Crystal  Symmetry  Functional  Result  experimental value
RbCu2I3  Cmcm  r²SCAN+rVV10  density 4.97 g/cm³; energy above competing phases 12 meV/atom; cohesive energy 2.93 eV/atom  -
Pa5Bi3Sb  P63/mcm  r²SCAN+rVV10  density 13.00 g/cm³; energy above competing phases 33 meV/atom; cohesive energy 5.30 eV/atom; states at Fermi level 1.10 per eV per atom  -
ClF4H4K  I41/a, tetragonal  r²SCAN+rVV10  density 1.72 g/cm³; energy above competing phases 9 meV/atom; cohesive energy 3.32 eV/atom  -
FHfLuO3  P21, monoclinic  r2SCAN meta-GGA  density 9.53 g/cm³; energy above competing phases 44 meV/atom; cohesive energy 7.28 eV/atom  -
Nd8O19Se9Ti8  C2/m, monoclinic  r2SCAN meta-GGA  density 5.64 g/cm³; energy above competing phases 40 meV/atom  -
BiLi  P4/mmm, tetragonal  r²SCAN+rVV10  density 7.63 g/cm³; cohesive energy 2.49 eV/atom; states at Fermi level 0.305 per eV per atom  density = 7.43 g/cm³ (tetragonal, X-ray)
H6K2LiSc  Fm-3m, cubic  r²SCAN+rVV10  density 1.65 g/cm³; energy above competing phases 63 meV/atom; cohesive energy 2.58 eV/atom  -
F6InTl  R-3, rhombohedral  r²SCAN+rVV10  density 6.23 g/cm³; energy above competing phases 40 meV/atom; cohesive energy 3.70 eV/atom  -
Ba2Na2OPo2  I4/mmm, tetragonal  r2SCAN meta-GGA  density 5.64 g/cm³; energy above competing phases 31 meV/atom; cohesive energy 3.66 eV/atom  -
BHO2  R3, rhombohedral  DFT (PBEsol)  density 2.52 g/cm³  BHO2 (cubic, P-43n): density = 2.487 g/cm³ (single crystal)
RbNaZnTe2  Cmc21  r²SCAN+rVV10  density 3.86 g/cm³; energy above competing phases 74 meV/atom; cohesive energy 2.62 eV/atom  -
GaH4Rb  I41/amd, tetragonal  r2SCAN meta-GGA  density 2.70 g/cm³; energy above competing phases 7 meV/atom; cohesive energy 2.41 eV/atom  -
CuHg2Ti  F-43m, cubic  r2SCAN meta-GGA  density 12.19 g/cm³; energy above competing phases 233 meV/atom; cohesive energy 2.22 eV/atom; states at Fermi level 0.40 per eV per atom  -
Hf4PdH2  I4/mmm  DFT (PBEsol)  density 12.95 g/cm³; states at Fermi level 0.70 per eV per atom  -
NbMoGe4  P4/mmm  r2SCAN meta-GGA  density 8.49 g/cm³; energy above competing phases 67 meV/atom; cohesive energy 4.77 eV/atom; states at Fermi level 0.28 per eV per atom  -
Zr2NbGe2  P4/mbm  r2SCAN meta-GGA  density 7.55 g/cm³; cohesive energy 5.94 eV/atom; states at Fermi level 0.358 per eV per atom  -
Rb2LiYCl6  Fm-3m  r²SCAN+rVV10  density 2.96 g/cm³; energy above competing phases 2 meV/atom; cohesive energy 4.03 eV/atom  -
F6HgSn  R-3, rhombohedral  r2SCAN meta-GGA  density 5.91 g/cm³; energy above competing phases -32 meV/atom; cohesive energy 3.42 eV/atom  -
Co3LuO6  P212121, orthorhombic  r2SCAN meta-GGA  density 7.92 g/cm³; energy above competing phases 1 meV/atom; cohesive energy 5.51 eV/atom  -
LiSr2NH2  Pnma  r²SCAN+rVV10  density 3.33 g/cm³; energy above competing phases 49 meV/atom; cohesive energy 3.15 eV/atom  -
PdSSe  P213, cubic  r2SCAN meta-GGA  density 6.41 g/cm³; energy above competing phases 78 meV/atom; cohesive energy 3.45 eV/atom; states at Fermi level 0.63 per eV per atom  -
BCl3F4Sn2  P31m, trigonal  r²SCAN+rVV10  density 3.84 g/cm³; energy above competing phases 18 meV/atom; cohesive energy 4.20 eV/atom  -
In2MoS2  P-6m2, hexagonal  r²SCAN+rVV10  density 6.10 g/cm³; energy above competing phases 16 meV/atom; cohesive energy 4.07 eV/atom; states at Fermi level 0.22 per eV per atom  -
LiO2Tl  I41/amd, tetragonal  r2SCAN meta-GGA  density 8.46 g/cm³; cohesive energy 3.57 eV/atom  -
MgIn2  I4/mmm  DFT (PBEsol)  density 5.96 g/cm³; states at Fermi level 0.41 per eV per atom  -
O2Y2Zn  I4/mmm, tetragonal  r2SCAN meta-GGA  density 5.06 g/cm³; energy above competing phases 153 meV/atom; cohesive energy 5.65 eV/atom; states at Fermi level 0.21 per eV per atom  -
AlB4Tc3W  Imm2, orthorhombic  r2SCAN meta-GGA  density 9.81 g/cm³; energy above competing phases 46 meV/atom; cohesive energy 6.55 eV/atom; states at Fermi level 0.36 per eV per atom  -
ordered Mg0.5Zn0.5ThN2  Pmc21, orthorhombic  r2SCAN meta-GGA  density 9.16 g/cm³; energy above competing phases 5 meV/atom; cohesive energy 5.56 eV/atom  -
O3Re  P6322, hexagonal  r2SCAN meta-GGA  density 8.60 g/cm³; energy above competing phases 83 meV/atom; states at Fermi level 0.20 per eV per atom  O3Re (Pm-3m): density = 7.43 g/cm³
Ba2CrN3  P-1, triclinic  r²SCAN+rVV10  density 5.77 g/cm³; cohesive energy 4.88 eV/atom  -
Ag3AsHgO4  P1, triclinic  r2SCAN meta-GGA  density 7.92 g/cm³; energy above competing phases -20 meV/atom; cohesive energy 3.31 eV/atom  -
Cl2OTa  C2/m, monoclinic  r2SCAN meta-GGA  density 5.27 g/cm³; energy above competing phases 3 meV/atom; cohesive energy 5.46 eV/atom  -